Calculated properties

r2SCAN+rVV10 run on ordered Mg0.4Hg0.2Zn0.4Se in No. 119 finished: density = 5.13 g/cm³, energy above competing phases = 27 meV/atom, cohesive energy = 3.06 eV/atom
DFT-r2SCAN run on Sc4Ir3Hg3 in P4/mmm finished: net moment = 0.00 μB per atom
DFT-r2SCAN run on MoGeSi in P4/nmm finished: density = 7.26 g/cm³, cohesive energy = 5.04 eV/atom, states at Fermi level = 0.117 per eV per atom
DFT-r2SCAN run on palladium diarsenide (201) in No. 205 finished: surface energy = 1.09 J/m²